Relaxed structures from a DFT study of interstitial N near the interface of SiO2 on Si(001) (model 2)

They can include metastable forms and reference structures, such as a clean host or a free molecule. Learned potentials proposed many of the starting structures, and made any amorphous part.

A periodic cell (H12NO168Si334, net moment 1 μB), relaxed in HSE06:
515
Lattice="12.1738 12.1738 0 -12.1738 12.1738 0 0.0833 -0.0539 29.9199" pbc="T T T"
H -0.066 8.166 0.075
H -0.079 20.336 0.077
Si -3.122 6.942 0.221
Si -3.128 19.119 0.242
Si -5.145 10.746 0.558
Si 7.029 10.744 0.554
Si 4.101 5.253 0.696
O -4.332 7.927 0.685
O 7.832 7.923 0.704
Si 4.108 17.424 0.683
Si -11.244 12.575 0.835
Si 0.934 12.582 0.84
O -3.574 5.572 0.949
O -3.578 17.743 0.959
Si -2.126 3.009 1.11
O 3.885 6.802 1.098
Si -1.027 7.751 1.109
Si -2.123 15.184 1.115
O 3.882 18.972 1.085
Si -1.031 19.924 1.12
Si 0.008 4.098 1.241
O -10.131 11.426 1.171
O 2.045 11.43 1.174
H -8.646 13.397 1.169
H 3.525 13.404 1.173
Si -7.26 13.928 1.248
Si 4.913 13.93 1.248
Si 0.01 16.273 1.246
Si -1.263 11.643 1.284
Si 10.91 11.637 1.288
O 2.984 9.104 1.912
O 2.985 21.273 1.906
Si -4.86 8.843 1.956
Si 7.306 8.849 1.968
Si -6.021 12.224 2.233
Si 6.152 12.224 2.229
Si 1.126 2.335 2.305
Si -3.441 4.595 2.255
Si 1.128 14.513 2.313
Si -3.442 16.764 2.261
Si 3.539 7.658 2.442
Si -7.437 15.93 2.388
Si 4.742 15.935 2.384
Si 3.541 19.826 2.432
Si -0.131 6.071 2.483
Si -1.184 9.653 2.482
Si -9.661 10.562 2.473
Si 2.512 10.567 2.478
Si -2.252 13.324 2.502
Si 9.919 13.323 2.499
Si -0.131 18.244 2.489
Si -1.185 21.825 2.493
Si -6.586 8.007 3.521
Si 5.583 8.014 3.533
Si -3.145 9.195 3.633
Si 9.024 9.196 3.642
Si -7.819 11.496 3.626
Si 4.355 11.502 3.628
Si -5.44 16.449 3.554
Si 6.738 16.452 3.554
Si 2.95 3.004 3.686
Si 1.786 6.682 3.719
Si -4.243 12.839 3.652
Si 7.928 12.839 3.652
Si 2.957 15.183 3.688
Si 1.791 18.853 3.715
Si -1.905 5.466 3.84
Si 0.63 10.227 3.841
Si -1.907 17.637 3.845
Si 0.635 22.395 3.844
Si -0.529 1.816 3.884
Si -0.529 13.994 3.889
Si -6.044 6.134 4.91
Si 6.126 6.132 4.908
Si -7.235 9.716 5.027
Si 4.933 9.727 5.036
Si -3.683 11 5.029
Si 8.485 11.002 5.035
Si -8.499 13.34 4.979
Si 3.677 13.346 4.984
Si -4.867 14.656 5.002
Si 7.305 14.657 5.003
Si 2.385 4.838 5.054
Si -2.539 7.362 5.056
Si 0.045 12.113 5.138
Si 2.389 17.015 5.057
Si -2.542 19.532 5.06
Si 0.044 24.282 5.134
Si -1.204 3.659 5.165
Si 1.213 8.437 5.179
Si -1.204 15.835 5.172
Si 1.22 20.602 5.18
Si 4.284 5.485 6.308
Si 4.289 17.659 6.313
Si -4.318 6.717 6.417
Si -0.681 7.901 6.443
Si -9.071 9.095 6.408
Si 3.091 9.111 6.409
Si -5.471 10.364 6.41
Si 6.695 10.374 6.422
Si 10.333 11.544 6.41
Si -1.841 11.551 6.411
Si -10.283 12.739 6.418
Si 1.89 12.749 6.423
Si -6.691 14.008 6.351
Si 5.483 14.013 6.361
Si -3.065 15.215 6.435
Si 9.111 15.213 6.432
Si -4.325 18.885 6.416
Si -0.677 20.065 6.441
Si 0.613 4.276 6.491
Si 0.616 16.454 6.494
Si 3.664 7.282 7.732
Si -6.081 12.19 7.733
Si -7.296 15.838 7.711
Si 4.877 15.843 7.723
Si 3.681 19.45 7.749
Si 1.246 2.4 7.769
Si -3.673 4.881 7.764
Si -0.039 6.098 7.815
Si -4.888 8.547 7.781
Si 7.27 8.54 7.773
Si -1.24 9.747 7.79
Si -9.695 10.921 7.77
Si 2.473 10.937 7.782
Si 6.085 12.2 7.755
Si -2.435 13.379 7.768
Si 9.738 13.372 7.763
Si 1.249 14.584 7.776
Si -3.675 17.055 7.77
Si -0.032 18.27 7.825
Si -1.24 21.907 7.783
Si -0.592 1.78 9.118
Si 3.063 3.043 9.106
Si 1.822 6.731 9.112
Si -6.705 7.92 9.129
Si 5.439 7.937 9.114
Si -3.062 9.149 9.144
Si 9.104 9.125 9.124
Si 0.611 10.361 9.123
Si -7.884 11.575 9.107
Si 4.272 11.599 9.134
Si -4.258 12.761 9.102
Si 7.923 12.761 9.113
Si -0.591 13.972 9.123
Si 3.061 15.229 9.123
Si -5.493 16.43 9.119
Si 6.691 16.429 9.121
Si 1.835 18.898 9.125
Si 0.619 22.51 9.11
Si -1.858 5.472 9.153
Si -1.856 17.643 9.158
Si 2.429 4.884 10.433
Si 6.066 6.116 10.44
Si -4.891 14.561 10.448
Si -1.233 3.606 10.452
Si -6.064 6.104 10.469
Si -2.446 7.332 10.486
Si 1.212 8.553 10.494
Si -7.293 9.766 10.473
Si 4.851 9.773 10.479
Si 8.525 10.947 10.491
Si -3.631 10.985 10.514
Si 0.02 12.168 10.525
Si -8.511 13.378 10.473
Si 3.647 13.406 10.514
Si 7.291 14.569 10.456
Si -1.228 15.79 10.472
Si 2.442 17.065 10.466
Si -2.454 19.498 10.487
Si 1.226 20.718 10.504
Si 0.017 24.305 10.505
Si 0.595 4.264 11.769
Si 4.252 5.495 11.789
Si -4.255 6.736 11.846
Si -0.634 7.962 11.849
Si -9.115 9.198 11.843
Si 3.018 9.221 11.849
Si -5.473 10.377 11.83
Si 6.68 10.375 11.823
Si -6.696 13.963 11.842
Si -3.066 15.13 11.794
Si 9.119 15.135 11.801
Si 0.6 16.452 11.803
Si 4.293 17.656 11.81
Si -4.306 18.924 11.804
Si 10.368 11.489 11.871
Si -1.798 11.576 11.909
Si -10.315 12.743 11.857
Si 1.831 12.797 11.913
Si 5.491 13.975 11.856
Si -0.631 20.119 11.851
Si -3.767 16.994 12.999
Si 1.237 2.448 13.108
Si -3.66 4.827 13.077
Si -0.06 6.082 13.112
Si 3.65 7.356 13.095
Si -7.305 15.827 13.128
Si -0.077 18.259 13.143
Si 3.717 19.523 13.108
Si -4.809 8.612 13.203
Si 7.322 8.604 13.19
Si -6.129 12.136 13.243
Si 6.025 12.131 13.245
Si 9.712 13.304 13.187
Si 1.242 14.686 13.202
Si 4.94 15.837 13.171
Si -1.186 9.761 13.31
Si -9.722 10.95 13.323
Si 2.414 10.98 13.341
Si -2.41 13.401 13.281
Si -1.193 21.882 13.335
Si -2.041 17.656 14.344
Si 1.832 18.931 14.339
Si -0.577 1.794 14.418
Si 1.781 6.768 14.351
Si 3.061 3.045 14.464
Si -1.894 5.416 14.453
Si -6.633 7.96 14.494
Si 5.466 7.972 14.456
Si 3.128 15.237 14.508
Si -5.486 16.426 14.482
Si 6.776 16.438 14.528
Si -4.289 12.702 14.571
Si 7.873 12.677 14.562
Si -0.567 14.213 14.618
Si -3.022 9.187 14.68
Si 9.097 9.162 14.684
Si -7.891 11.512 14.732
Si 4.256 11.519 14.732
Si 0.64 22.511 14.747
Si 0.582 10.418 14.763
Si 2.509 4.992 15.644
Si 2.693 17.235 15.648
Si 6.224 6.183 15.74
Si -1.208 3.578 15.77
Si -5.765 6.214 15.803
Si -2.739 7.13 15.833
Si -4.821 14.603 15.81
Si 7.435 14.587 15.824
Si -2.959 19.261 15.8
Si 1.144 8.39 15.941
Si -8.526 13.468 15.929
Si -0.011 0.132 15.957
Si -0.017 12.417 16.035
Si 3.682 13.468 15.971
Si -1.414 16.085 15.953
Si 1.326 20.546 15.96
Si -7.25 9.591 16.093
Si 4.823 9.572 16.075
Si -3.656 11.01 16.133
Si 8.461 10.967 16.118
O -4.261 6.68 16.413
O -4.467 18.816 16.382
O 0.036 19.977 16.799
Si 0.601 4.487 16.917
Si 0.918 16.517 16.918
Si 4.162 6.038 16.989
N -0.614 17.303 17.021
Si 4.328 18.245 17.034
Si -0.674 7.303 17.092
Si 10.124 12.365 17.18
Si -2.076 12.491 17.242
Si -6.639 14.165 17.172
Si 5.608 14.16 17.175
Si 9.377 14.693 17.175
Si -2.927 14.787 17.205
Si -1.137 18.938 17.241
Si 3.18 8.232 17.257
Si -10.394 13.093 17.305
Si 3.326 20.423 17.299
Si 1.844 13.014 17.387
Si -5.379 9.99 17.518
Si 6.688 9.989 17.503
O -0.053 5.863 17.552
O -6.846 15.542 18.011
O 5.425 15.563 17.977
H 2.222 11.807 18.162
H -10.002 11.979 18.203
O -6.211 13.044 18.259
O 6.025 13.075 18.302
Si 1.47 3.009 18.469
O -0.815 8.094 18.495
Si 1.605 15.074 18.568
O -3.02 3.234 18.654
Si 4.272 4.41 18.654
O -3.24 15.492 18.672
Si 4.363 16.567 18.666
O -1.421 19.296 18.802
O -1.663 21.992 18.751
O 2.984 8.515 18.868
O 3.063 20.682 18.907
O 2.913 3.586 18.97
Si -6.132 11.62 19.002
Si 5.976 11.626 18.996
O 3.048 15.685 19.032
O -2.23 10.171 19.153
Si 10.653 11.379 19.213
Si -4.855 8.416 19.325
O -3.309 7.861 19.392
Si 7.071 8.516 19.416
Si -1.674 11.67 19.388
O -5.874 7.144 19.482
O 6.269 7.085 19.468
Si -1.9 8.648 19.526
O -7.592 11.31 19.636
O 4.487 11.41 19.601
Si -1.947 20.618 19.566
O 0.532 2.955 19.784
O -0.102 11.705 19.833
O 0.597 15.162 19.829
O -3.536 20.469 19.789
O -0.024 23.856 19.791
O 4.863 4.931 20.064
O 4.971 17.094 20.063
O 7.008 11.602 20.244
O -5.069 11.718 20.22
Si 8.971 15.221 20.254
Si -3.296 15.373 20.284
O 9.632 11.712 20.432
Si 2.939 8.323 20.477
H -5.07 9.235 20.539
H 6.463 9.269 20.533
O 8.098 13.905 20.541
Si 3.007 20.462 20.513
Si 5.378 6.351 20.627
Si 5.46 18.52 20.633
O -2.503 12.238 20.658
O -4.255 14.147 20.692
O -9.79 12.14 20.803
O 2.316 12.211 20.814
O -1.808 15.093 20.834
O 1.452 7.89 20.938
O -1.099 20.805 20.918
O -1.778 2.799 20.952
O -3.912 4.319 20.967
O 4.079 7.268 20.962
O -1.182 8.635 20.959
Si -8.464 11.222 20.987
Si 3.639 11.277 20.963
Si 8.238 12.352 20.956
O -3.913 16.673 21.029
O 4.141 19.397 20.995
O 1.513 20.026 20.95
Si -11.372 12.069 21.137
Si -4.027 12.598 21.07
Si -0.197 2.732 21.192
O -8.87 9.687 21.243
O 3.231 9.738 21.179
Si 0.739 12.112 21.168
Si -0.25 14.949 21.181
O 0.264 1.289 21.741
Si 0.035 7.891 21.719
O 0.155 13.496 21.749
Si 0.084 20.051 21.716
O -0.442 6.355 21.821
O -0.423 18.527 21.82
O -5.762 5.956 21.89
O -5.876 18.167 21.92
O -7.577 11.689 22.244
O 4.537 11.708 22.225
O 0.165 3.835 22.297
O 0.617 10.986 22.29
O 0.092 16.009 22.331
Si 7.376 16.875 22.279
Si -4.845 16.976 22.331
O 0.627 23.124 22.259
H 8.165 12.181 22.407
H -4.215 12.352 22.501
O 6.563 15.544 22.731
O -5.616 15.62 22.78
Si -0.146 5.263 22.959
Si -0.171 17.45 22.979
O 0.122 8.628 23.167
O 0.152 20.787 23.165
Si 0.059 22.361 23.544
O -3.895 5.132 23.557
Si 0.043 10.2 23.558
O -3.946 17.413 23.612
O 1.155 5.773 23.743
O -1.467 10.73 23.809
O 10.719 10.708 23.802
Si -7.552 12.168 23.779
Si 4.602 12.157 23.768
O -7.193 13.733 23.75
O 4.969 13.72 23.772
O 1.145 17.934 23.754
O -1.347 5.26 24.021
O -1.38 17.491 24.032
Si -6.071 14.819 24.109
Si 6.113 14.793 24.092
O -9.007 11.902 24.429
O 3.157 11.892 24.438
Si -2.733 4.748 24.621
O -6.445 11.392 24.646
O 5.727 11.364 24.598
Si -2.764 16.978 24.637
O -2.591 3.141 24.771
O -3.96 10.626 24.806
O 8.214 10.597 24.794
O -4.841 14.044 24.838
O 7.347 14.022 24.819
O -2.632 15.366 24.753
O 0.984 22.664 24.841
O 0.97 10.485 24.858
O 5.601 6.332 24.98
O -5.845 8.871 24.976
O 6.318 8.855 24.974
Si -2.444 11.098 25.042
Si 9.732 11.061 25.034
O 3.235 17.371 25.035
O 5.597 18.523 24.955
O 3.223 5.218 25.057
O -6.719 15.894 25.112
O 5.494 15.908 25.07
Si 1.641 5.401 25.221
O -2.516 12.716 25.22
O 9.659 12.677 25.232
Si 1.654 17.561 25.222
Si -5.44 10.381 25.375
Si 6.727 10.368 25.355
Si 4.731 5.084 25.527
Si -9.785 10.975 25.489
Si 2.38 10.967 25.499
Si -3.34 14.095 25.452
Si 8.841 14.058 25.454
Si 4.749 17.257 25.498
O 0.964 3.98 25.649
O 0.975 16.142 25.651
Si -6.134 7.588 25.892
Si 6.032 7.583 25.905
O -8.871 9.707 25.904
O 3.294 9.698 25.905
O -2.989 5.443 26.066
O -2.987 17.641 26.1
O 1.26 6.622 26.216
O -1.854 10.204 26.249
O 1.287 18.781 26.224
O -1.857 22.334 26.239
O -9.277 14.616 26.578
O 2.901 14.607 26.601
O -4.809 7.218 26.735
Si 1.37 2.908 26.8
O 7.355 7.233 26.761
Si 1.373 15.076 26.809
O 0.438 1.561 26.855
O -7.328 7.899 26.933
O 4.833 7.893 26.939
O -10.045 11.759 26.873
O 2.128 11.751 26.884
O 0.441 13.729 26.861
O -5.506 10.534 27.003
O 6.651 10.542 26.982
O -3.398 14.388 27.036
O 8.758 14.36 27.035
O 4.73 5.149 27.141
O 4.75 17.316 27.112
H -8.561 14.809 27.189
H 3.618 14.814 27.205
Si -3.901 6.003 27.282
Si -8.446 8.99 27.299
Si 3.717 8.987 27.303
Si -3.912 18.193 27.307
O -0.164 8.506 27.518
O -0.15 20.671 27.518
Si 1.078 7.43 27.607
Si -1.048 9.88 27.597
Si 1.094 19.598 27.609
Si -1.044 22.039 27.59
Si -11.278 12.399 27.685
Si 0.901 12.399 27.698
O -4.877 16.975 27.79
O 7.308 16.965 27.778
O 2.414 8.289 27.949
O -0.165 11.204 27.893
O 2.427 20.462 27.946
O -0.17 23.376 27.864
O -6.758 15.082 28.111
O 5.423 15.078 28.104
O 1.158 3.69 28.18
O 1.146 15.864 28.184
Si -6.411 16.671 28.179
Si 5.772 16.667 28.163
O -7.752 10.036 28.335
O 4.417 10.034 28.334
O -6.686 12.455 28.295
O 5.481 12.453 28.293
Si -6.345 10.859 28.379
Si 5.824 10.857 28.368
O -3.037 6.576 28.533
O -2.885 12.331 28.53
O 9.293 12.321 28.536
Si -3.304 13.893 28.554
Si 8.865 13.88 28.557
O -3.045 18.761 28.555
O 0.902 6.277 28.748
O -2.175 9.791 28.781
O 0.915 18.453 28.756
O -2.165 21.958 28.78
Si -6.322 13.835 29.063
Si 5.849 13.832 29.062
O -10.903 12.893 29.183
O 1.281 12.904 29.191
Si 1.299 4.794 29.326
O -4.729 13.979 29.301
O 7.442 13.965 29.308
Si 1.302 16.966 29.33
O -2.327 2.651 29.423
O -2.321 14.829 29.428
Si -2.781 11.096 29.609
Si 9.398 11.083 29.611
O -6.698 17.29 29.632
O 5.477 17.293 29.612
O 2.859 4.747 29.804
O 2.866 16.907 29.796
